amorphous InGaZnO4 with 6.9 OH per nm², band of the scissor of CH2 bonded to C and Zn (one mode per cell) at the reacting site after the step O-H* + ZnEt2 → O-ZnEt* + C2H6, 1.2 nm² cell
functional: GGA-PBEsol
remark: not checked against measurements; one small patch, and a learned potential made the glass; the product may have lower forms; rough, from few k-points
infrared band strength per cell, summed over the two in-plane axes: 0.1 km/mol

C on Si's site near the interface of SiO2 on 4H-SiC(11-20), 2.0 Å into the amorphous SiO2 from interface 2, at a site bonded to 1 C + 3 O
functional: r²SCAN
remark: one site in one model; shallow levels aren't counted
equilibrium defect charge at EF − EV = 0, referenced to the 4H-SiC valence band: 1 e
stable charge q for a Fermi energy at the 4H-SiC conduction-band edge: 0.00 e

rutile stannic oxide, Mn incorporated on the Sn sublattice, charge +1, spin 2, about C2v symmetry, nucleus: Mn with 6 O at 1.85 to 2.05 Å, part of the defect and with the most spin
functional: PBEsol on HSE06 geometries
remark: not checked against measurements
⁵⁵Mn quadrupole coupling constant CQ: -7.85 MHz

a bilayer of ZrSSe (S-Zr-Se from the bottom) in AbC AbC stacking, sites lettered from the bottom, anions in capitals
functional: rev-vdW-DF2 with spin-orbit coupling
remark: not checked against measurements
calculated bandgap: 0.5 eV

Si substituting for Ni at the coincidence interface of Si-terminated NiSi2(111) with O-terminated α-quartz SiO2(0001), SiO2 strained 2.4% and 2.4% to fit a 7:4 surface-cell match at 19.1°, antisite density one per 0.88 nm²
functional: r²SCAN
remark: not checked against measurements; an idealized interface, with no sites tried inside the SiO2; the partner has distorted; the conductor would break within itself first; the bare oxygen-rich face may have a lower form
ΔE_seg (free surface) for an antisite atom moving from a bulk NiSi2 substitutional site onto the NiSi2 fracture surface, negative if bound: -2.55 eV

reaction Ni(CH3N(CH3)CH2C(CH3)O)* → Ni* + CH3N(CH3)CH2C(CH3)O* on Ni/Si-terminated NiSi(010) (axes b < a < c)
functional: rev-vdW-DF2
remark: this method missed its lab check; the barrier may be too low, as DFT didn't follow the whole path
activation energy (Ea) relative to the adsorbed reactant state: 0.67 eV

hydroxylated anatase TiO2(001) slab with 4.7 terminally bound OH per nm² of surface, surface O atom (bonded to Ti, and to Ti of the adsorbate; accepting an H bond from O; 0.1 Å below the adsorbate-free surface's top heavy atom; one of 2 alike) beside the adsorbed product of the step O-H* + O-Ti(NEtMe)3* → (O)2Ti(NEtMe)2* + HNEtMe (earlier: Ti(NEtMe)4 binds at O-H and loses NEtMe as HNEtMe), adsorbate coverage of 0.78 per nm²
functional: HSE06 ΔSCF on r²SCAN+rVV10 geometries
remark: its lab check passed, but had no case like this; the real surface's full reconstruction is left out; the product may have lower forms
O 1s binding energy (referenced to the vacuum level of the adsorbate-free surface, calibrated to one measured line): 535.81 eV
O 1s chemical shift referenced to the substrate's own O 1s line: 0.05 eV

Au_ad on free-standing ML BiOCl
functional: HSE
charge state with the lowest formation energy at midgap EF: 1 e
q_max (stable charge states): 1 e
smallest stable q (signed): -1 e

the reaction AlI3* → AlI2* + I* on Al/Ni-terminated NiAl(110) precovered with 3.0 (EtCp) per nm², 1.64 nm² cell
functional: harmonic transition-state theory on optB88-vdW//rev-vdW-DF2
remark: the same calculation in rev-vdW-DF2 missed its lab check on clean surfaces' barriers; an adsorbed state may be short-lived; it may split as it lands; the saddle has no imaginary mode on a rigid slab; may be too fast, as any rise to the separated fragments isn't counted
log10 of the rate constant of the forward reaction in s⁻¹ at 200 °C: -2.2
log10 of the rate constant of the forward reaction in s⁻¹ at 300 °C: 0.3
log10 of the rate constant of the forward reaction in s⁻¹ at 400 °C: 2.1

fourth intermediate in the aqueous cleavage of the Si-N bond of Si(NH2)3-NH2 (a cluster model of silicon nitride) by acid hydrolysis with H3O⁺, 4 further explicit waters, etchant at 1 mol/L, associative path; at this point: adduct
functional: ωB97M-V/SMD//B3LYP-D4
Si(central)–N(leaving) Wiberg index: 0.45
IAO charge on the central Si atom: 1.74 e
net atomic charge of the leaving N from IAO population analysis: -0.77 e
WBI(Si–O, new bond): 0.69

hydroxylated wurtzite ZnO(0001), with 5.6 bridging OH per nm², ordered monolayer of the aminosilane C16H37NSi (O-H* + R-SiMe2(NMe2) → O-SiMe2R* + HNMe2, R = dodecyl), Γ = 2.77 molecules nm⁻², 1/cell
functional: r²SCAN+rVV10 on rev-vdW-DF2 geometries
remark: not checked against measurements; the polar slab has an unscreened field
per-molecule reaction energy ΔEr (from the uncoated surface and gaseous reactant, ΔEr < 0 favorable): -1.76 eV

N diffusion along the coincidence interface of W(001) with TiN(001), matched at 8:9 surface cells, rotated by 45°, TiN strained by -0.2% and -0.2%
functional: GGA-PBEsol
remark: the same calculation in r2SCAN missed its lab check; an idealized interface
barrier to interstitial diffusion of N along [010]: 2.37 eV
barrier to interstitial diffusion of N along [-100]: 2.37 eV